Computed values

crystal	case	theory	remark	¹¹⁵In nuclear quadrupole coupling constant (C_Q) [MHz]
amorphous In-Ga-Zn oxide (In:Ga:Zn = 5:1:3)	In atom (bonded to 5 O; to 6 O without the defect; 2.60 Å from the defect) at an O vacancy (charge +2; the missing O was bonded to 3 In and 1 Zn; nearest metals In at 2.3 Å, In at 2.3 Å, Zn at 2.6 Å, In at 2.6 Å and In at 3.7 Å)	LAK on r2SCAN geometries	such values missed their lab check, which had only other elements; a learned potential made the glass	193